OH* dissociation to H* and O* on the Al/Sc-terminated Al<sub>3</sub>Sc(111) surface by harmonic transition-state theory on r2SCAN+rVV10//rev-vdW-DF2 (remark: the same calculation in rev-vdW-DF2 missed its lab check on barriers) => log10 of the forward rate constant in s⁻¹ (200 °C) 3.7, log10 of the forward rate constant in s⁻¹ (300 °C) 5.3, log10 of the forward rate constant in s⁻¹ (400 °C) 6.4, log10 of the backward rate constant in s⁻¹ (300 °C, per site at unit coverages) -5.4
reaction Al(CH3CH(CH2)CH3)3I* + TiI3* → Al(CH3CH(CH2)CH3)2I* + Ti(CH3CH(CH2)CH3)I3* on Al-terminated γ-TiAl(110) by harmonic transition-state theory on RPBE//rev-vdW-DF2 (remark: may include the slab's own magnetism) => log10 of the forward rate constant in s⁻¹ (200 °C, per site at unit coverages) -6.9, log10 of the forward rate constant in s⁻¹ (300 °C, per site at unit coverages) -3.6, log10 of the forward rate constant in s⁻¹ (400 °C, per site at unit coverages) -1.3, log10 of the backward rate constant in s⁻¹ (300 °C, per site at unit coverages) -0.3
the reaction Mo(CH3NCH2)* → Mo* + CH3NCH2* on Mo(321) by harmonic transition-state theory on r2SCAN+rVV10//rev-vdW-DF2 (remark: the same calculation in rev-vdW-DF2 missed its lab check on barriers; an earlier saddle may be higher) => log10 of the forward rate constant in s⁻¹ (200 °C) 9.3, log10 of the forward rate constant in s⁻¹ (300 °C) 9.9, log10 of the forward rate constant in s⁻¹ (400 °C) 10.4, log10 of the backward rate constant in s⁻¹ (300 °C, per site at unit coverages) 10.2
the reaction MoO(NH)Cl2* → MoO(HCl)NCl* on Mo/N-terminated β-Mo2N(001) by harmonic transition-state theory on r2SCAN+rVV10//rev-vdW-DF2 (remark: the same calculation in rev-vdW-DF2 missed its lab check on barriers) => log10 of the forward rate constant in s⁻¹ (200 °C) -11.4, log10 of the forward rate constant in s⁻¹ (300 °C) -7.0, log10 of the forward rate constant in s⁻¹ (400 °C) -4.0
reaction Cu(iPr-amd)* + H* → Cu* + HiPr-amd* on Al-terminated θ-CuAl2(001), HiPr-amd: N,N'-diisopropylacetamidine, iPr-amd: N,N'-diisopropylacetamidinate by harmonic transition-state theory on RPBE//rev-vdW-DF2 (remark: the saddle is only one stage's, and another may be higher; DFT didn't follow the whole path) => log10 of the forward rate constant in s⁻¹ (200 °C, per site at unit coverages) -2.5, log10 of the forward rate constant in s⁻¹ (300 °C, per site at unit coverages) 0.2, log10 of the forward rate constant in s⁻¹ (400 °C, per site at unit coverages) 2.1
reaction Ti(N(CH3)2)2Cl2* → Ti(CH3NCH2)(N(CH3)2)Cl2* + H* on N/Ti-terminated TiN(100) by harmonic transition-state theory on optB88-vdW//rev-vdW-DF2 (remark: the same calculation in rev-vdW-DF2 missed its lab check on barriers; the barrier may be too low, as DFT didn't follow the whole path) => log10 of the forward rate constant in s⁻¹ (200 °C) -3.1, log10 of the forward rate constant in s⁻¹ (300 °C) -0.1, log10 of the forward rate constant in s⁻¹ (400 °C) 2.0, log10 of the backward rate constant in s⁻¹ (300 °C, per site at unit coverages) 6.7, log10 of the reaction probability per collision from the gas (300 °C) 0.0
conversion of acac* and O* into CH<sub>3</sub>C(O)CHC(CH<sub>2</sub>)O* and OH* over Rh(211), acac: acetylacetonate by harmonic transition-state theory on RPBE//rev-vdW-DF2 (remark: a lower path, on which other bonds change too, may exist; the barrier may be too low, as DFT didn't follow the whole path) => log10 of the forward rate constant in s⁻¹ (200 °C, per site at unit coverages) -0.2, log10 of the forward rate constant in s⁻¹ (300 °C, per site at unit coverages) 1.8, log10 of the forward rate constant in s⁻¹ (400 °C, per site at unit coverages) 3.2, log10 of the backward rate constant in s⁻¹ (300 °C, per site at unit coverages) 1.8
the reaction CH3N(C)CH2CN(CH3)CH3* + O* → CH3N(C)CH2CN(CH2)CH3* + OH* on Ni(111) by harmonic transition-state theory on r2SCAN+rVV10//rev-vdW-DF2 (remark: the same calculation in rev-vdW-DF2 missed its lab check on barriers) => log10 of the forward rate constant in s⁻¹ (200 °C, per site at unit coverages) 1.3, log10 of the forward rate constant in s⁻¹ (300 °C, per site at unit coverages) 3.5, log10 of the forward rate constant in s⁻¹ (400 °C, per site at unit coverages) 5.1, log10 of the backward rate constant in s⁻¹ (300 °C, per site at unit coverages) 3.1